DFT results

| Compound | Space group | Case | Theory | Remark | Result |
|---|---|---|---|---|---|
| tetragonal NiVTa2 | No. 123 | - | PBEsol+DMFT | - | largest screened d-shell local moment in the paramagnetic phase 0.225 μ_B; largest unscreened (instantaneous) d-shell local moment 1.808 μ_B; quasiparticle mass enhancement 1/Z 1.185 |
| cubic GaCoMn2 | No. 216 | ε_biax = +1.6% in the (111) plane | PBEsol+DMFT | - | largest screened d-shell local moment in the paramagnetic phase 3.346 μ_B; largest unscreened (instantaneous) d-shell local moment 3.554 μ_B |
| rhombohedral PtNiBr6 | No. 148 | - | PBEsol+DMFT | not the ground state | largest screened d-shell local moment in the paramagnetic phase 1.834 μ_B; largest unscreened (instantaneous) d-shell local moment 1.891 μ_B |
| orthorhombic AlInMn | No. 47 | - | PBEsol+DMFT | - | largest screened d-shell local moment in the paramagnetic phase 1.786 μ_B; largest unscreened (instantaneous) d-shell local moment 2.543 μ_B; quasiparticle mass enhancement 1/Z 4.078 |
| cubic SnNi2 | No. 227 | - | PBEsol+DMFT | - | largest screened d-shell local moment in the paramagnetic phase 0.116 μ_B; largest unscreened (instantaneous) d-shell local moment 1.007 μ_B; quasiparticle mass enhancement 1/Z 1.605 |
| cubic MnGe4 | No. 229 | - | PBEsol+DMFT | - | largest screened d-shell local moment in the paramagnetic phase 1.868 μ_B; largest unscreened (instantaneous) d-shell local moment 2.514 μ_B |
| monoclinic titanium sesquisulfide | No. 12 | constrained to the Sc2S3 lattice | PBEsol+DMFT | - | largest screened d-shell local moment in the paramagnetic phase 0.725 μ_B; largest unscreened (instantaneous) d-shell local moment 1.622 μ_B; quasiparticle mass enhancement 1/Z 1.602 |
| tetragonal Fe2Na2OS2 | No. 139 | - | PBEsol+DMFT | - | largest screened d-shell local moment in the paramagnetic phase 3.556 μ_B; largest unscreened (instantaneous) d-shell local moment 3.608 μ_B |
| tetragonal W3Ti2Ta | No. 123 | - | PBEsol+DMFT | - | largest screened d-shell local moment in the paramagnetic phase 0.149 μ_B; largest unscreened (instantaneous) d-shell local moment 1.597 μ_B; quasiparticle mass enhancement 1/Z 1.055 |
| tetragonal Al2AuTi | No. 123 | - | PBEsol+DMFT | - | largest screened d-shell local moment in the paramagnetic phase 0.181 μ_B; largest unscreened (instantaneous) d-shell local moment 1.668 μ_B; quasiparticle mass enhancement 1/Z 1.157 |
| hexagonal NbHfN2 | No. 194 | - | PBEsol+DMFT | - | largest screened d-shell local moment in the paramagnetic phase 0.046 μ_B; largest unscreened (instantaneous) d-shell local moment 1.577 μ_B; quasiparticle mass enhancement 1/Z 1.031 |
| tetragonal PtAgMo | No. 107 | - | PBEsol+DMFT | - | largest screened d-shell local moment in the paramagnetic phase 0.125 μ_B; largest unscreened (instantaneous) d-shell local moment 1.804 μ_B; quasiparticle mass enhancement 1/Z 1.104 |
| tetragonal NiRhSc2 | No. 123 | - | PBEsol+DMFT | - | largest screened d-shell local moment in the paramagnetic phase 0.071 μ_B; largest unscreened (instantaneous) d-shell local moment 1.178 μ_B; quasiparticle mass enhancement 1/Z 1.112 |
| Heusler SnCo2Mn | - | uniaxial strain ∥ [110]: +1.5% | PBEsol+DMFT | - | largest screened d-shell local moment in the paramagnetic phase 3.563 μ_B; largest unscreened (instantaneous) d-shell local moment 3.711 μ_B |
| rhombohedral Zn4NiY | No. 160 | constrained to the YPdZn4 lattice | PBEsol+DMFT | - | largest screened d-shell local moment in the paramagnetic phase 0.055 μ_B; largest unscreened (instantaneous) d-shell local moment 0.938 μ_B; quasiparticle mass enhancement 1/Z 1.078 |
| tetragonal InNiAu2 | No. 139 | constrained to the Au2AgIn lattice | PBEsol+DMFT | - | largest screened d-shell local moment in the paramagnetic phase 0.349 μ_B; largest unscreened (instantaneous) d-shell local moment 0.997 μ_B; quasiparticle mass enhancement 1/Z 1.886 |
| rhombohedral ordered VSe0.25S1.75 | No. 160 | - | PBEsol+DMFT | - | largest screened d-shell local moment in the paramagnetic phase 0.478 μ_B; largest unscreened (instantaneous) d-shell local moment 1.843 μ_B; quasiparticle mass enhancement 1/Z 1.464 |
| L12 Pt3Ni | Pm-3m | +6.75% shear strain between [110] and [001] | PBEsol+DMFT | - | largest screened d-shell local moment in the paramagnetic phase 0.488 μ_B; largest unscreened (instantaneous) d-shell local moment 1.078 μ_B; quasiparticle mass enhancement 1/Z 1.721 |
| orthorhombic WTi2HfN4 | No. 25 | - | PBEsol+DMFT | - | largest screened d-shell local moment in the paramagnetic phase 0.199 μ_B; largest unscreened (instantaneous) d-shell local moment 1.458 μ_B; quasiparticle mass enhancement 1/Z 1.144 |
| monoclinic PbSnNb10 | No. 12 | uniaxial strain ∥ [100]: -1.5% | PBEsol+DMFT | - | largest screened d-shell local moment in the paramagnetic phase 0.155 μ_B; largest unscreened (instantaneous) d-shell local moment 1.752 μ_B; quasiparticle mass enhancement 1/Z 1.116 |
| trigonal TiW3C2Si2 | No. 156 | - | PBEsol+DMFT | - | largest screened d-shell local moment in the paramagnetic phase 0.018 μ_B; largest unscreened (instantaneous) d-shell local moment 1.563 μ_B; quasiparticle mass enhancement 1/Z 1.012 |
| monoclinic Ru2ZnCa2 | No. 12 | - | PBEsol+DMFT | - | largest screened d-shell local moment in the paramagnetic phase 0.081 μ_B; largest unscreened (instantaneous) d-shell local moment 1.366 μ_B; quasiparticle mass enhancement 1/Z 1.147 |
| monoclinic Ni2FeS4 | No. 12 | - | PBEsol+DMFT | - | largest screened d-shell local moment in the paramagnetic phase 2.189 μ_B; largest unscreened (instantaneous) d-shell local moment 2.601 μ_B |
| α-PtTi | - | uniaxial strain ∥ [001]: +1.5% | PBEsol+DMFT | - | largest screened d-shell local moment in the paramagnetic phase 0.213 μ_B; largest unscreened (instantaneous) d-shell local moment 1.613 μ_B; quasiparticle mass enhancement 1/Z 1.201 |